PBEsol ΔSCF on r2SCAN+rVV10 geometries gives a surface Si atom (bonded to 3 Si, and to N of the adsorbate; 0.2 Å below the adsorbate-free surface's top heavy atom) beside intact adsorbed SiMe3(NHSiMe3) on bare Si(100) slab with p(2×2) dimer buckling (coverage 0.85 × 10¹⁴ cm⁻²) (remark: its lab check passed, but had no case like this; at best metastable, as a reacted form is lower) a binding energy Eb of the silicon 2p3/2 level with respect to the vacuum level of the surface without adsorbates (calibrated to one measured line) of 105.14 eV and a binding energy offset of the silicon 2p3/2 photoemission peak from the substrate's own peak of 0.80 eV.